Calculated properties

Compound  Space group  System  Method  Calculated band-gap energy [eV]  experiment
chalcopyrite CuGaS2  I-42d  using the r²SCAN-relaxed structure  B3LYP  2.41  band gap 2.5 eV (chalcopyrite)